| Crystal | Space group | System | observed | Theory | Remark | Result |
|---|---|---|---|---|---|---|
| BaO2Ra | Pmmn, orthorhombic | - | - | hybrid DFT (HSE06) | - | calculated lowest direct bandgap 3.15 eV |
| PPd8(101) surface | P4/nmm, tetragonal | - | - | DFT (r2SCAN) | - | work function φ 4.72 eV |
| CaAcNi4 | P6/mmm | (10-12) surface | - | DFT (r2SCAN) | - | surface formation energy 1.08 J/m^2 |
| Dy2GeI2 | R-3m | - | - | optB86b-vdW | - | area-normalized exfoliation energy 17.0 meV/Å^2 |
| PtU | Cmcm, orthorhombic | - | - | DFT (r2SCAN) | - | density ρ 15.70 g/cc; energy above the lowest-energy combination of other phases -78 meV/atom; crystal binding energy relative to isolated atoms 6.42 eV/atom; DOS at EF 1.18 per eV per atom |
| CuInY(11-21) surface | P-62m, hexagonal | - | - | RPBE | - | DFT-RPBE adsorption energy E_ads of N -1.44 eV |
| HfO2: the (−111) surface of monoclinic HfO2 with 3 O and 2 H added, structure 2bc6ce | - | - | - | Our DFT code (PBEsol) | - | energy relative to the initial configuration -0.03 eV |
| LaZrSb | P4/nmm | (001) surface | - | DFT (PBE) | - | surface formation energy 0.58 J/m^2 |
| AsBr3Ca3 | Pm-3m, cubic | - | - | hybrid DFT (HSE06) | - | calculated energy gap 2.49 eV |
| C2La2Th(0001) surface | P-3m1, trigonal | - | - | r2SCAN+rVV10 | - | work function φ 3.51 eV |
| GaSb, doped with 10^20.1 cm⁻³ Zn, grown at 400 °C with anion share 0.8 and 10^−1 bar of hydrogen, annealed at 400 °C | - | - | - | VASP (PBEsol with hybrid band edges) | - | log10 of the hole concentration in cm⁻³ 20.10; log10 of the number of compensating elementary charges per cm³ 15.77; log10 dopant solubility [cm^-3] 20.12; μ − μ_sat -0.00854 eV |
| AcN2Th(0001) surface | R-3m, rhombohedral | - | - | DFT (PBE) | - | surface formation energy 1.05 J/m^2 |
| BaThB2C2 | C2/m | (11-2) surface | - | DFT (r2SCAN) | - | work function φ 2.34 eV |
| Cl/Ge(111) at +1.2% strain | - | - | - | VASP (PBE) | counted from the hydrogen-terminated face | change in surface stress (Δf) -0.680 N/m |
| AlGa2P3 | Cmc2_1, orthorhombic | - | - | hybrid DFT (HSE06) | - | calculated lowest direct bandgap 2.51 eV |
| half-Heusler GeInLi | - | - | - | r2SCAN+rVV10 | - | V/N 20.8 A^3/atom |
| SmCo2Ge2 | I4/mmm | - | - | DFT (r2SCAN) | - | density ρ 8.44 g/cc; energy above the lowest-energy combination of other phases -47 meV/atom; DOS at EF 0.52 per eV per atom |
| Ni4Sb | C2/m, monoclinic | - | - | DFT (r2SCAN) | the magnetic order is undecided | magnetic energy difference ΔE = E_other − EFM (lowest-energy other order) 0.0 meV per magnetic atom |
| B2SSe | R-3m, rhombohedral | - | - | r2SCAN+D4 | - | heat of formation -0.33 eV/atom |
| AuCsF6 | R-3, rhombohedral | - | - | DFT (r2SCAN) | - | density ρ 5.16 g/cc; energy above the lowest-energy combination of other phases -147 meV/atom; crystal binding energy relative to isolated atoms 2.85 eV/atom |
| BiO4Y | P4/nbm, tetragonal | - | - | r2SCAN+rVV10 | - | density ρ 7.72 g/cc; crystal binding energy relative to isolated atoms 5.33 eV/atom |
| orthorhombic Mo3O12Sc2 | - | - | - | DFT (r2SCAN) | - | calculated energy gap 4.05 eV |
| GaAs with 50% GaP, doped with 10^17.1 cm⁻³ Be, grown at 480 °C with anion share 0.6 and 10^−3.5 bar of hydrogen, annealed at 350 °C | - | - | - | HSE (33% exact exchange) defect energies in mass action | - | log10 of the hole concentration in cm⁻³ 17.08; μ − μ_sat -0.318 eV |
| Cl9Rb3Sb2 | P-3m1, trigonal | S replacing Cl | - | the study of a defect (r2SCAN+rVV10, against HSE06's band edges) | - | mid-gap defect formation energy in the most favourable chemical-potential limit 0.07 eV |
| Al with 0.155% Y, 60 nm grains and Σ5(310) boundaries | - | - | - | DFT (PBE) | - | E_seg -1.41 eV |
| CuISe3 | Pmna, orthorhombic | - | CuISe3 (R-3m): band gap = 1.95 eV | hybrid DFT (HSE06) | - | calculated lowest direct bandgap 1.93 eV |
| BrLaO2Pb | Cmcm, orthorhombic | - | - | r2SCAN+rVV10 | - | heat of formation -2.50 eV/atom |
| AsBa2NZn | P2_1/m, monoclinic | - | - | DFT (r2SCAN) | - | magnetization M 0.00 Bohr magnetons per atom |
| K4N2O7 | Cm, monoclinic | - | - | DFT (r2SCAN) | - | heat of formation -1.09 eV/atom |
| α-SnSe | Pnma | - | density = 6.179 g/cm³ (orthorhombic, 300 K), cohesive energy = 619 kJ/mol (heats of formation) | r2SCAN+rVV10 | - | density ρ 6.10 g/cc; energy above the lowest-energy combination of other phases 5 meV/atom; crystal binding energy relative to isolated atoms 3.56 eV/atom |
| Rh3TlB2 | P-6m2 | - | - | r2SCAN+rVV10 | - | density ρ 11.36 g/cc; energy above the lowest-energy combination of other phases -13 meV/atom; crystal binding energy relative to isolated atoms 5.72 eV/atom; DOS at EF 0.34 per eV per atom |
| CaCu5 | P6/mmm, hexagonal | - | - | DFT (r2SCAN) | - | calculated energy gap 0.00 eV |